Pm-3m ScPd3(100) on F-43m TmNiSb(100)
functional: r2SCAN+rVV10
minimum interfacial distance: 2.46 Å
dipole-induced potential shift at the interface: 1.01 eV

cubic SiGe (110) with a trigonal Ag2BaS2 (0001) overlayer
functional: r2SCAN+rVV10 with HSE06 band edges
valence-band edge of Ag2BaS2 above that of SiGe: -0.777 eV
conduction-band edge of Ag2BaS2 above that of SiGe: 0.201 eV

cubic BaO3Ta (No. 221), (100)-oriented surface
functional: r2SCAN
workfunction: 1.91 eV

β-Al1.25Ga0.75O3/β-Ga2O3 on β-Al0.75Ga1.25O3(001)
functional: a dielectric-dependent hybrid+SOC
conduction-band edge of β-Ga2O3 above that of β-Al1.25Ga0.75O3: -1.17 eV
computed bandgap of β-Al1.25Ga0.75O3: 6.57 eV
computed bandgap of β-Ga2O3: 5.21 eV

film of Zn3Hf on SiO2
functional: r2SCAN with HSE06 band edges
remark: a learned potential made the glass; doubtful
barrier height ΦBp: 5.35 eV

trigonal PtSe2 (0001) covered by fcc Al (111)
functional: r2SCAN+rVV10
work of interfacial separation: 0.700 J m⁻²
minimum interfacial distance: 2.64 Å
contact potential difference: -0.830 eV

hexagonal Zr (10-11) covered by hexagonal Ti5Si3 (10-10)
functional: r2SCAN+rVV10
work of interfacial separation: 4.00 J m⁻²
minimum interfacial distance: 2.72 Å
contact potential difference: -0.170 eV

monoclinic Sr2B2O5 (001) covered by hexagonal ScB2 (10-11)
functional: r2SCAN+rVV10
remark: this method failed a lab check: work of separation
work of interfacial separation: 0.942 J m⁻²